Computed values

crystal	space group	method	result
Mo2O23P4Si4	P-1, #2	r2SCAN+U	electric field gradient (EFG) V_zz at molybdenum nuclei -3.22 ×10²¹ V/m²; quadrupole asymmetry parameter for molybdenum 0.71; magnitude of C_Q(Mo) 1.71 MHz; highest zero-field quadrupole resonance frequency of the Mo nuclei 0.476 MHz
Al2NbZr	Pnma, #62	r2SCAN meta-GGA	electric field gradient (EFG) V_zz at zirconium nuclei 6.98 ×10²¹ V/m²; quadrupole asymmetry parameter for zirconium 0.32; magnitude of C_Q(Zr) 29.7 MHz; highest zero-field quadrupole resonance frequency of the Zr nuclei 8.74 MHz; electric field gradient (EFG) V_zz at niobium nuclei -2.26 ×10²¹ V/m²; quadrupole asymmetry parameter for niobium 0.28